Calculations on an oxygen monovacancy in polar orthorhombic hafnium(IV) oxide [Pca2_1, No. 29] (O site with 4 Hf ligands, mean bond length 2.18 Å, net spin moment 0 μB when the charge is 0 and 1 μB when it is -1) with DD-r2SCAN (remark: such barriers missed their lab check, and real ones can be far lower) yield a Marcus electron-capture barrier, q = 0 of 0.02 eV.
With HSE06 hybrid DFT, we obtain for a complex of a substitutional gallium impurity and a substitutional platinum impurity in diamond cubic elemental silicon (net spin moment: 0 μB for charge +1, 1 μB for charge 0) (remark: such barriers missed their lab check, and real ones can be far lower) a Marcus electron-capture barrier, q = +1 of 0.55 eV and a Marcus activation energy for hole capture by the defect in charge state 0 of 0.14 eV.
Calculations on an interstitial carbon atom in beta-trisilicon tetranitride (net spin moment: 2 μB for charge 0, 1 μB for charge -1) with DD-r2SCAN (remark: other motions may carry the capture; such barriers missed their lab check, and real ones can be far lower) yield a Marcus electron-capture barrier, q = 0 of 0.89 eV.
Calculations on an oxygen monovacancy in alpha-quartz silicon(IV) oxide [P3_221, No. 154] (net spin moment: 1 μB for charge +1, 0 μB for charge 0, metastable defect configuration for charge +1) with HISS (remark: one charge is never the lowest (negative U); such barriers missed their lab check, and real ones can be far lower) yield a Marcus electron-capture barrier, q = +1 of 2.39 eV and a Marcus activation energy for hole capture by the defect in charge state 0 of 0.00 eV.
Calculations on substitutional mercury on the zirconium site in monoclinic zirconium(IV) oxide [P2_1/c, No. 14] (net spin moment: 1 μB for charge -1, 0 μB for charge -2) with HISS (remark: one charge is never the lowest (negative U); the carrier changes its orbital on the way; the host also self-traps holes; such barriers missed their lab check, and real ones can be far lower) yield a Marcus activation energy for hole capture by the defect in charge state -2 of 0.11 eV.
With HISS, we obtain for Sb on Ge's site next to a vacancy of Ge in diamond-cubic Ge [Fd-3m] (net spin 1 μB at charge -2 and 0 μB at charge -3) (remark: other motions may carry the capture; the carrier moves to other atoms on the way, and a lower barrier may exist; such barriers missed their lab check, and real ones can be far lower) a Marcus activation energy for hole capture by the defect in charge state -3 of 0.97 eV.
With HSE06 hybrid DFT, we obtain for a substitutional hafnium impurity in carbon [Fd-3m, No. 227] (net spin moment: 1 μB for charge +1, 0 μB for charge 0) (remark: such barriers missed their lab check, and real ones can be far lower) a Marcus activation energy for hole capture by the defect in charge state 0 of 0.03 eV.
With r2SCAN meta-GGA, we obtain for a vacancy of N in wurtzite AlN [P63mc] (net spin 0 μB at charge -1 and 1 μB at charge -2) (remark: the spin is unsure; a lower electronic state was found; the carrier changes its orbital on the way; a real capture probably passes through an excited state; such barriers missed their lab check, and real ones can be far lower) a Marcus electron-capture barrier, q = -1 of 0.13 eV.